TM predicts that a Cu substitutional on Pd (site 3 of 4) in In2NiPd9 (space group P4/mmm, no. 123) (substitution level 1/18) has a density of electronic states g(E) within roughly 0.4 eV on either side of the Fermi level of 0.897 states/eV per atom.
HSE06 gives CuMgSrF8 (space group Cm, no. 8) (remark: doubtful: it includes the strain energy of another functional's geometry) an energy of mixing ΔE_mix (reference states: Mg2CuF8 and Sr2CuF8, both in space group C2/m) of 26.53 meV per atom.
PBEsol predicts that Co2MnTa (space group Fm-3m, no. 225) has a wavenumber of the lowest-lying optical phonon at the Brillouin zone centre (negative if imaginary) of 198.7 cm⁻¹.
r2SCAN gives the (010) facet of WScN3 (space group P21/m, no. 11) (t_film = 5.2 Å) an E_vac − E_VBM of 4.37 eV.
rev-vdW-DF2 gives Pd5Ag4Zn (space group P4/mmm) a calculated band gap Eg of 0.00 eV.
r2SCAN predicts that the (010) facet of NbVO4 (space group C2/c, no. 15) (t_film = 10.0 Å) (remark: doubtful: the cell isn't fully relaxed) has an E_vac − E_CBM of 5.04 eV.
PBEsol predicts that CuCo2Ru3 (space group Amm2, no. 38) has a lattice parameter a of 4.141 Å, a length of lattice vector b of 2.623 Å, a unit-cell edge length c of 13.40 Å, a ρ of 11.06 g cm⁻³, a nearest-neighbor distance averaged over all atoms of 2.523 Å and a min. internuclear distance of 2.486 Å.
rMS-RPBEl gives the (10-10) facet of AlYSi (space group P-62m, no. 189) (t_film = 12.1 Å) a workfunction of 2.86 eV.
MACE-MPA-0+D3(BJ) (machine-learned potential) predicts that Bi2Si3O9 (space group P63/m, no. 176) has an E_f of -2.49 eV atom⁻¹.
r2SCAN gives a neutral Nb-on-Ta antisite (site 1 of 2) in NbTa2TiC4 (space group R3m, no. 160) (32 atoms per supercell, pure elements as reference) a defect formation enthalpy ΔHf of 0.09 eV.
SevenNet-l3i5 (machine-learned potential) gives a neutral S vacancy (site 1 of 3) in SnPb3S4 (space group Pmn21, no. 31) (32 atoms per supercell, pure elements as reference) a defect formation enthalpy ΔHf of 1.99 eV.
PBEsol gives the (110) surface of CoNiCuAl3 (space group P4mm) (4.1 Å film) a calculated band gap Eg of 0.00 eV.
PBEsol predicts that the (001) facet of InAg5Au6 (space group Immm, no. 71) (t_film = 18.2 Å) has a density of electronic states g(E) within roughly 0.2 eV on either side of the Fermi level of 0.294 states/eV per atom.
rVV10 predicts that a Fe substitutional on B in hexagonal BN (substitution level 1/24) has a total spin moment per cell of 5 μB and a highest spin moment of any atom of 3.332 μB.
GAM gives the (0001) surface of Pt2AuAg3 (space group P-3m1) (7.1 Å film) (remark: doubtful) a workfunction of 4.60 eV.
SCAN+rVV10 gives a neutral B interstitial in Ag4Al3 (space group P1) (28-atom cell) a density of electronic states g(E) within roughly 0.4 eV on either side of the Fermi level of 0.274 states/eV per atom.